First-principles data

We ran PBE0-D3(BJ)//ωB97X-D3(BJ) on the gas-phase ligand exchange GaH2F + AlH3 → GaH3 + AlH2F (remark: not checked against measurements) and found that its enthalpy of reaction at 298 K is -84.5 kJ/mol.
When a free-standing 1.21 nm diameter [100] nanowire of NbP (space group I41md) (24 atoms per repeat, as Nb12P12, 300 K, current along the wire) is calculated with PBEsol on rescaled r2SCAN geometries (remark: not checked against measurements; functionals differ widely on its moments), the (σ/τ)/(σ/τ)_bulk at equal constant τ is 2.53.
We ran DFT (r2SCAN) on a barium substitutional on zirconium (BaZr) in monoclinic zirconium oxide (space group #14) (spin magnetic moments of 1 and 0 μB in charge states +1 and 0, respectively) (remark: the same atoms are lower as another defect) and found that its configuration-coordinate difference ΔQ between the q = +1 and q = 0 equilibrium geometries is 2.39 amu^½ Å and its maximum atomic displacement between charge states +1 and 0 is 0.29 Å.
We ran PBEsol on HSE06 geometries on Pt on Si's site next to interstitial Li in diamond cubic Si (space group Fd-3m) (charge -1, spin 1, about Cs symmetry, nucleus: Si with 4 Si at 2.36 Å, 5.96 Å from the atom with the most spin, mean of 4 alike) (remark: the ground state is unsure; sensitive to the k-mesh) and found that its spin density integrated over the atom's Voronoi cell is 0.026 electrons.
When missing O atom with N added, near the boundary of amorphous SiO<sub>2</sub> on amorphous InGaZnO<sub>4</sub> (d<sub>int</sub> = 1.2 Å (in a-InGaZnO<sub>4</sub>, from interface #2)) is calculated with hybrid DFT (HSE06) (remark: one site in one model; includes a wider rearrangement of the stack; a lower structure may be missing; an unsure charge correction; not checked against measurements), the reaction energy of passivation with N<sub>2</sub> as the atomic reservoir, E<sub>F</sub> at midgap of amorphous InGaZnO<sub>4</sub> (negative if exothermic) is 0.55 eV and the energy change on passivation from NH<sub>3</sub>, evolving 3/2 H<sub>2</sub>, with the Fermi level at midgap of amorphous InGaZnO<sub>4</sub> (exothermic < 0) is 1.66 eV.
When migration of the palladium interstitial in ditungsten nitride (space group #141) is calculated with PBEsol on r2SCAN geometries (remark: not checked against measurements; the host's order may not be its lowest; a lower, disordered structure isn't counted), the in-plane migration barrier, (001) plane is 2.53 eV, the migration energy for three-dimensional diffusion is 2.70 eV and the formation energy of the highest transition state for Pd migration, referenced to bulk Pd is 7.77 eV.
When decohesion at a (10-10) layer of rhenium atoms substituting for tantalum in tantalum mononitride (space group #187) (WC structure type, 2.95 Re/nm² = 1 per 4 primitive 2D cells, no net cell charge, interplanar spacing at the cut 1.70 Å, terminations N and Ta on the two faces) is calculated with PBEsol on rescaled r2SCAN geometries (remark: not checked against measurements; may be of another magnetic state; the clean faces are a reconstruction, which may need heat to form), the relaxed ΔW<sub>sep</sub> per Re atom (bulk-to-surface E<sub>seg</sub>, negative if embrittling) is -0.90 eV, the relaxed (W<sub>sep</sub> − W<sub>sep</sub>,pure)/W<sub>sep</sub>,pure is -10.3 % and the ideal work of separation to form two relaxed surfaces is 3.77 J m⁻².
When a silicon substitutional on hafnium neighboring a vacancy on the oxygen sublattice (SiHf–VO) in polar orthorhombic hafnium dioxide (space group #29) (charge -1, spin 1/2, on the O site with 3 Hf at a mean 2.10 Å, about C1 symmetry, nucleus: O with 3 Hf at 2.08 to 2.12 Å, 2.73 Å from the atom with the most spin) is calculated with hybrid DFT (HSE06) (remark: the electron may be partly the host's own), the ¹⁷O Fermi contact term is -29.2 MHz, the ¹⁷O anisotropic HFCC A<sub>aniso</sub> (A∥ = A<sub>iso</sub> + 2A_aniso) is -3.50 MHz, the ¹⁷O quadrupole coupling constant is -1.50 MHz, the η<sub>Q</sub> is 0.88, the spin density integrated over the atom's Voronoi cell is 0.035 electrons and the integrated s spin density inside the atomic PAW sphere is 0.003 electrons.
When the reaction cyclo[C(CH3)N(CH3)SiHN(CH3)]* → SiHN(C(CH3)(NCH3))(CH3)* on Co(0001) is calculated with harmonic transition-state theory on r2SCAN+rVV10//rev-vdW-DF2 (remark: the same calculation in rev-vdW-DF2 missed its lab check on barriers; DFT didn't follow the whole path), the log10 of the forward rate coefficient in s⁻¹ at 200 °C is 12.4, the log10 of the forward rate coefficient in s⁻¹ at 300 °C is 12.5, the log10 of the forward rate coefficient in s⁻¹ at 400 °C is 12.6 and the log10 of the reverse rate constant in s⁻¹ at 300 °C is 10.2.
We ran harmonic transition-state theory on RPBE//rev-vdW-DF2 on the elementary step Al(CH<sub>3</sub>CH(CH<sub>2</sub>)CH<sub>3</sub>)3(ads) → Al(CH<sub>3</sub>CH(CH<sub>2</sub>)CH<sub>3</sub>)2(ads) + CH<sub>3</sub>CH(CH<sub>2</sub>)CH<sub>3</sub>(ads) on Cl-precovered Al<sub>3</sub>Sc(111) (mixed Al–Sc termination, 6.9 Cl nm⁻²) (supercell area of 2.03 nm²) (remark: the layer rearranges into a higher form than its reference, and a lower one may exist; may be too fast, as any rise to the separated fragments isn't counted; the reactant is unbound in this method, so this means little) and found that its log10 of the forward rate coefficient in s⁻¹ at 200 °C is 2.9, its log10 of the forward rate coefficient in s⁻¹ at 300 °C is 4.6 and its log10 of the forward rate coefficient in s⁻¹ at 400 °C is 5.8.
When a Ga atom (bonded to 4 O; 3.92 Å from the defect) at an O vacancy (charge +2; the missing O was bonded to 1 In and 2 Ga; nearest metals Ga at 2.0 Å, Ga at 2.1 Å, In at 2.2 Å, Ga at 3.3 Å and Ga at 3.5 Å) in amorphous In-Ga oxide (In:Ga = 1:2) is calculated with DFT (r2SCAN) (remark: such values missed their lab check; a learned potential made the glass; the sign means little, as η is near 1), the gallium-71 quadrupolar coupling C_Q is -12.8 MHz and the asymmetry parameter η of the electric field gradient tensor is 0.97.
When the etch step (*O)SiF3 + HF(g) + NH3(g) → *OH + NH3(g) + SiF4(g) (HF breaking the last Si-O back bond, with NH3 as the proton's relay; once the site has reacted with 2 HF) on amorphous SiO2 with 4.1 OH per nm² (at a site where one Si atom starts bonded to F at 1.57, F at 1.57, F at 1.57, O at 1.59 Å, 1.45 nm² cell) is calculated with RPBE//r2SCAN+rVV10 (remark: r2SCAN+rVV10 missed its lab check on barriers; a higher saddle may lie on the way; a lower path may exist; one patch of a glass that a learned potential made; one site of one small amorphous model; the saddle covers only a later part of the step; the saddle covers only part of the step; the saddle may be that of another motion; the surface is metastable, as it has a lower form), the activation energy of the reverse reaction, measured from the adsorbed products is -0.10 eV.